Computed values

Calculations on tetragonal LiPdCu6 intermetallic (P4/mmm) ((1,1) superlattice) with HSE03+SOC yield a calculated VBM–CBM gap of 0.00 eV.
With DFT-LDA, we obtain for full-Heusler MnCo2Sn a calculated VBM–CBM gap of 0.00 eV.
With r2SCAN meta-GGA, we obtain for trigonal barium strontium gold arsenide BaSrAu2As2 (P-3m1) ((1,1) superlattice) a calculated VBM–CBM gap of 0.00 eV.
With r²SCAN+SOC, we obtain for Nb3S (Pm-3n) a calculated VBM–CBM gap of 0.00 eV.
With DD-RSH-CAM, we obtain for trigonal AgAlS2 (silver aluminium sulfide) (P3m1) a calculated VBM–CBM gap of 3.10 eV. In the lab, AgAlS2 (chalcopyrite, I-42d) shows a band gap of 3.13 eV.
With HSE06 hybrid DFT, we obtain for orthorhombic calcium manganese oxide CaMnO2 (Pmmn) ((2,2) superlattice) a calculated VBM–CBM gap of 3.07 eV.
With HSE06 hybrid DFT, we obtain for MgZnSi (P42/mmc) (1 + 1 superlattice) a calculated VBM–CBM gap of 0.00 eV.
With optPBE-vdW, we obtain for a two-dimensional (2D) nanosheet of InSb2Te4 (bilayer, parallel stacking, Te over Sb) a calculated VBM–CBM gap of 0.00 eV.
Calculations on tetragonal Zn2STe (I-42d) with SCAN+rVV10 yield a calculated VBM–CBM gap of 1.77 eV. When ZnS0.5Te0.5 (alloy) is measured, the band gap is 2.36 eV.
Calculations on Ba2ZnHgO4 (P2/m) (1 + 1 superlattice) with HSE06 hybrid DFT yield a calculated VBM–CBM gap of 3.81 eV.
With TASK, we obtain for trigonal Sr2H2O2ClBr (P3m1) a calculated VBM–CBM gap of 7.50 eV.
With DFT-LDA, we obtain for hcp Pd (P63/mmc) a calculated VBM–CBM gap of 0.00 eV. As measured, Pd (Fm-3m) has a band gap of 0 eV (a metal, no gap).